Simulation summary

subsurface P interstitial at the Ir(211) stepped surface, P: 1.4 at./nm², strongest-binding site 2.15–4.3 Å deep
functional: rev-vdW-DF2
remark: this method missed its lab check on pure metals; metastable, as a structure with a displaced host atom lies over 1 eV lower
energy change on absorbing one phosphorus atom from PH3 gas, leaving 3/2 H2 in the gas phase (negative if energy is released): 2.79 eV
ΔE vs. P(ads): 5.60 eV

sapphire (Al2O3), V_O-La_Al complex, charge +2, atom: O with 4 Al at 1.85 to 2.16 Å and 1 La at 2.80 Å, 2.6 Å from the defect
functional: PBEsol ΔSCF on r2SCAN geometries
remark: such values missed their lab check
O 1s core-level shift relative to the perfect crystal: 0.63 eV